Computed values

## interface of La0.5Bi0.5Al0.5Lu0.5O3 with LaGaO3, (001) orientation, at the in-plane lattice constant of SrTiO3
a dielectric-dependent hybrid + SOC results
hole barrier from La0.5Bi0.5Al0.5Lu0.5O3 into LaGaO3: 1.017 eV
computed energy gap of La0.5Bi0.5Al0.5Lu0.5O3: 3.650 eV
computed energy gap of LaGaO3: 5.777 eV

## FeNi(001) [P4/mmm] grown on FeB(001) [Pnma]
r²SCAN+rVV10 results
work of separation: 4.90 J m-2
d_min (film–substrate): 2.08 Å
CPD: 0.07 eV

## R-3m Ba3Nb2O8(01-12) on Fm-3m MnSe(100)
r²SCAN+rVV10 with HSE06 band edges results
hole barrier from Ba3Nb2O8 into MnSe: -3.82 eV
electron barrier from MnSe into Ba3Nb2O8: 0.17 eV

## W(110) bonded to YAlO3(001)
r²SCAN+rVV10 results
remark: this method failed a lab check: a work of adhesion's change between two substrates
work of separation: 1.95 J m-2
work of adhesion (capped at twice the metal surface energy): 1.95 J m-2
Young–Dupré contact angle: 120 °

## Nb3Te(100) [Pm-3n] grown on NdBO3(100) [Pnma]
r²SCAN+rVV10 results
d_min (film–substrate): 2.12 Å
interface dipole potential step ΔV: 0.93 eV

## Im-3m Nb(100) on Pcca BiGaO3(001)
r²SCAN+rVV10 results
d_min (film–substrate): 1.99 Å
interface dipole potential step ΔV: -1.04 eV

## film of a-Sc2Zr2O7 on 1L-WSe2
dielectric-dependent PBE0 results
remark: a learned potential made the glass; this method failed its lab check
computed band gap of the dielectric: 5.797 eV

## film of a-Ga2Sr2O5 on Si
r2SCAN results
remark: a learned potential made the glass; this method failed its lab check
gate insulator density ρ_ins: 4.541 g/cc
electronic dielectric constant of the gate insulator: 3.152

## Ir(111) bonded to Sr-terminated SrZrO3(101)
r²SCAN+rVV10 results
interface distance d_int: 2.40 Å

## film of a-Si0.7Hf0.3O1.71N0.19 on AlGaAs2
dielectric-dependent PBE0 results
remark: a learned potential made the glass; this method failed its lab check
computed band gap of the dielectric: 7.591 eV

## crystalline W3Ag/a-ZrO2 gate stack, interfacial oxygen 4.5 nm⁻²
r2SCAN results
remark: a learned potential made the glass; this method failed its lab check
eWF: 4.421 eV

## ZnSnAs2(100) [I-42d]/MgSiAs2(001) [I-42d]
r²SCAN+rVV10 results
remark: not checked against measurements
hole barrier from ZnSnAs2 into MgSiAs2: 0.45 eV
electron barrier from MgSiAs2 into ZnSnAs2: -0.72 eV

## SiO2/Si(111):H_i, graded interface, 2D concentration of 1.95×10¹⁴ atoms per cm²
HSE06 results
remark: another sort of site lies lower; an idealized interface; this method failed its lab check
dopant segregation energy (interface minus Si bulk): -0.16 eV

## HfB2/Ge(110) interface
r2SCAN results
interface energy: 1.83 J m-2

## Pnma Sr3SiO(001) on Pm-3m SrTiO3(110)
r²SCAN+rVV10 with HSE06 band edges results
hole barrier from Sr3SiO into SrTiO3: 3.51 eV
electron barrier from SrTiO3 into Sr3SiO: 0.86 eV

## NaN3(01-12) [R-3m] grown on Ga2O3(01-12) [R-3c]
r²SCAN+rVV10 results
work of separation: 0.83 J m-2
d_min (film–substrate): 2.09 Å
interface dipole potential step ΔV: -1.69 eV